Simulation summary

With r2SCAN+rVV10, we obtain for Sc₂NCl₂ (P3̄m1, No. 164) a width of the transparency window above the lowest plasmon of 0.43 eV, a bandwidth of hyperbolic dispersion of 1.33 eV, a CIE 1976 a,b chroma of 14, a lightness L* of 46, a color coordinate a* of 3 and a CIE 1976 colour parameter b* of -13. With r2SCAN meta-GGA, we obtain for Heusler CuAuZn2 (Fm-3m) a width of the transparency window above the lowest plasmon of 0.00 eV, a bandwidth of hyperbolic dispersion of 0.00 eV, a CIE 1976 a,b chroma of 28, a lightness L* of 84, a color coordinate a* of 25 and a CIE 1976 colour parameter b* of 14. Calculations on Ca2AcCu3O6 (C2/m) with r2SCAN+rVV10 yield a width of the transparency window above the lowest plasmon of 0.29 eV, a bandwidth of hyperbolic dispersion of 1.53 eV, a CIE 1976 a,b chroma of 18, a lightness L* of 41, a color coordinate a* of 16 and a CIE 1976 colour parameter b* of -9. With r2SCAN meta-GGA, we obtain for NaSrBiI₂ (P4/nmm, No. 129) a width of the transparency window above the lowest plasmon of 0.62 eV, a bandwidth of hyperbolic dispersion of 1.85 eV, a CIE 1976 a,b chroma of 51, a lightness L* of 58, a color coordinate a* of 37 and a CIE 1976 colour parameter b* of 35. With r2SCAN meta-GGA, we obtain for Li₂Sb (Fm3̄m, No. 225) a width of the transparency window above the lowest plasmon of 1.39 eV, a bandwidth of hyperbolic dispersion of 0.00 eV, a CIE 1976 a,b chroma of 97, a lightness L* of 77, a color coordinate a* of 1 and a CIE 1976 colour parameter b* of 97. Calculations on ZrICl (P3m1, No. 156) with r2SCAN+rVV10 yield a width of the transparency window above the lowest plasmon of 0.00 eV, a bandwidth of hyperbolic dispersion of 1.30 eV, a CIE 1976 a,b chroma of 23, a lightness L* of 64, a color coordinate a* of 21 and a CIE 1976 colour parameter b* of 9. Calculations on Ti4O7 (C2/m) with r2SCAN+rVV10 yield a width of the transparency window above the lowest plasmon of 0.66 eV, a bandwidth of hyperbolic dispersion of 1.22 eV, a CIE 1976 a,b chroma of 27, a lightness L* of 56, a color coordinate a* of 6 and a CIE 1976 colour parameter b* of 27. With r2SCAN+rVV10, we obtain for RbYI₃ (P6₃/m, No. 176) a width of the transparency window above the lowest plasmon of 2.97 eV, a bandwidth of hyperbolic dispersion of 1.23 eV, a CIE 1976 a,b chroma of 3, a lightness L* of 36, a color coordinate a* of 0.00 and a CIE 1976 colour parameter b* of -3. Calculations on K3AuHgC16 (P-6m2) with r2SCAN meta-GGA yield a width of the transparency window above the lowest plasmon of 0.10 eV, a bandwidth of hyperbolic dispersion of 0.71 eV, a CIE 1976 a,b chroma of 19, a lightness L* of 49, a color coordinate a* of -13 and a CIE 1976 colour parameter b* of -14. Calculations on Li₁₂Zn₃Al₃Sn₂ (R3m, No. 160) with r2SCAN meta-GGA yield a width of the transparency window above the lowest plasmon of 0.00 eV, a CIE 1976 a,b chroma of 18, a lightness L* of 65, a color coordinate a* of 11, a CIE 1976 colour parameter b* of -15 and a minimum ħω_p over polarizations of 4.57 eV. Calculations on K₂Cu₃S₃ (P6₃/mcm, No. 193) with r2SCAN meta-GGA yield a width of the transparency window above the lowest plasmon of 1.82 eV, a bandwidth of hyperbolic dispersion of 1.25 eV, a CIE 1976 a,b chroma of 14, a lightness L* of 29, a color coordinate a* of 2 and a CIE 1976 colour parameter b* of -14. Calculations on post-perovskite NaIrO₃ with r2SCAN meta-GGA yield a width of the transparency window above the lowest plasmon of 0.36 eV, a bandwidth of hyperbolic dispersion of 1.44 eV, a CIE 1976 a,b chroma of 16, a lightness L* of 55, a color coordinate a* of -14 and a CIE 1976 colour parameter b* of -7. With r2SCAN+rVV10, we obtain for cubic perovskite BaNbO₃ a width of the transparency window above the lowest plasmon of 0.49 eV, a bandwidth of hyperbolic dispersion of 0.00 eV, a CIE 1976 a,b chroma of 77, a lightness L* of 50, a color coordinate a* of 68 and a CIE 1976 colour parameter b* of 36. Calculations on Li₄Mg₂Pd₃Si₃ (P3m1, No. 156) with r2SCAN meta-GGA yield a width of the transparency window above the lowest plasmon of 0.03 eV, a bandwidth of hyperbolic dispersion of 0.00 eV, a CIE 1976 a,b chroma of 70, a lightness L* of 81, a color coordinate a* of 13 and a CIE 1976 colour parameter b* of 69. With r2SCAN+rVV10, we obtain for Na₃Bi₄Sb (P4/mmm, No. 123) a width of the transparency window above the lowest plasmon of 0.00 eV, a bandwidth of hyperbolic dispersion of 0.11 eV, a CIE 1976 a,b chroma of 7, a lightness L* of 94, a color coordinate a* of -1 and a CIE 1976 colour parameter b* of 7. With r2SCAN+rVV10, we obtain for Na₂AlO₂ (R3̄m, No. 166) a width of the transparency window above the lowest plasmon of 5.50 eV, a bandwidth of hyperbolic dispersion of 2.61 eV, a CIE 1976 a,b chroma of 8, a lightness L* of 84, a color coordinate a* of -2 and a CIE 1976 colour parameter b* of 7. With r2SCAN+rVV10, we obtain for LiSrBi2Br (P4/nmm) a width of the transparency window above the lowest plasmon of 0.00 eV, a bandwidth of hyperbolic dispersion of 0.00 eV, a CIE 1976 a,b chroma of 4, a lightness L* of 87, a color coordinate a* of -2 and a CIE 1976 colour parameter b* of 3. With r2SCAN meta-GGA, we obtain for Sr₂N (R3̄m, No. 166) a width of the transparency window above the lowest plasmon of 0.29 eV, a bandwidth of hyperbolic dispersion of 0.84 eV, a CIE 1976 a,b chroma of 9, a lightness L* of 53, a color coordinate a* of 2 and a CIE 1976 colour parameter b* of -9. With r2SCAN meta-GGA, we obtain for AgIr₂S₄ (P2/m, No. 10) a width of the transparency window above the lowest plasmon of 0.00 eV, a bandwidth of hyperbolic dispersion of 0.19 eV, a CIE 1976 a,b chroma of 5, a lightness L* of 60, a color coordinate a* of -2 and a CIE 1976 colour parameter b* of -4. With r2SCAN+rVV10, we obtain for Cs₂PtSn₂ (Cmmm, No. 65) a width of the transparency window above the lowest plasmon of 0.00 eV, a bandwidth of hyperbolic dispersion of 1.47 eV, a CIE 1976 a,b chroma of 8, a lightness L* of 51, a color coordinate a* of 0.00 and a CIE 1976 colour parameter b* of -8. With r2SCAN meta-GGA, we obtain for Nb3N4 (Pm-3m) a width of the transparency window above the lowest plasmon of 0.00 eV, a bandwidth of hyperbolic dispersion of 0.00 eV, a CIE 1976 a,b chroma of 17, a lightness L* of 78, a color coordinate a* of -15 and a CIE 1976 colour parameter b* of 8. With r2SCAN+rVV10, we obtain for Li₈OF₃ (R3̄m, No. 166) a width of the transparency window above the lowest plasmon of 17.96 eV, a bandwidth of hyperbolic dispersion of 2.67 eV, a CIE 1976 a,b chroma of 1, a lightness L* of 84, a color coordinate a* of 0.00 and a CIE 1976 colour parameter b* of 1. Calculations on Na₂Li₂Cu₄S₅ (R3̄m, No. 166) with r2SCAN meta-GGA yield a width of the transparency window above the lowest plasmon of 0.34 eV, a bandwidth of hyperbolic dispersion of 0.79 eV, a CIE 1976 a,b chroma of 7, a lightness L* of 34, a color coordinate a* of -1 and a CIE 1976 colour parameter b* of -7. With r2SCAN meta-GGA, we obtain for CaMgAu (Pnma, No. 62) a width of the transparency window above the lowest plasmon of 0.00 eV, a bandwidth of hyperbolic dispersion of 0.00 eV, a CIE 1976 a,b chroma of 1, a lightness L* of 88, a color coordinate a* of -1 and a CIE 1976 colour parameter b* of 0.00.